We ran DFT-r2SCAN on Ni4Pt5 in I4/mmm and found that its density is 16.6 g cm⁻³.
When Sr2ZnMoN4 in Pmmn is calculated with DFT-r2SCAN (remark: elastically unstable), the density is 5.18 g cm⁻³.
We ran DFT-r2SCAN on Mg2Ir3Ge in R-3m and found that its density is 12 g cm⁻³.
We ran DFT-r2SCAN on Ca2Zn4SnGe3 in P-4m2 and found that its density is 5.59 g cm⁻³.
We ran r2SCAN+rVV10 on La4NiTe3 in Cmmm and found that its density is 6.46 g cm⁻³.
We ran r2SCAN+U on Sr10Co2Fe3Mo5O30 in P-1 and found that its density is 5.66 g cm⁻³.
We ran DFT-r2SCAN on CaCu4As3 in P4/mmm and found that its density is 6.46 g cm⁻³.
We ran DFT-r2SCAN on Ba2Au4In3Ga in P-4m2 and found that its density is 9.58 g cm⁻³.
We ran DFT-r2SCAN on MgZrRhPt in F-43m (remark: elastically unstable) and found that its density is 10.3 g cm⁻³.
When Mg2Au4GaSn in R-3m is calculated with DFT-r2SCAN (remark: elastically unstable), the density is 11.6 g cm⁻³.
We ran DFT-r2SCAN on CeRu2Si2 in I4/mmm and found that its density is 7.72 g cm⁻³.
We ran r2SCAN+U on Sr2ScCrO6 in C2/m and found that its density is 5.07 g cm⁻³.
We ran DFT-r2SCAN on PtRh5S8 in F-43m and found that its density is 6.74 g cm⁻³.
We ran r2SCAN+rVV10 on C12H8N4S4Zn in C2/c and found that its density is 1.69 g cm⁻³.
When Y3Sc3IrSi2 in P-62m is calculated with DFT-r2SCAN, the density is 5.31 g cm⁻³.
We ran r2SCAN+rVV10 on Cs2Lu7CCl18 in R-3 and found that its density is 4.89 g cm⁻³.